compound	case	theory	remark	segregation energy relative to the most stable site in bulk RuAl (negative if bound) [eV]
interstitial O solute at the asymmetric Σ75 CSL boundary (3 $\bar{4}$ 0)/(2 $\bar{1}$1 10) (misorientation angle 52.2°) in CsCl-structure RuAl	MLFF-screened site, rank 90 out of 127 counting from the most stable, areal solute concentration 0.75 atoms/nm²	r2SCAN	not checked against measurements	0.15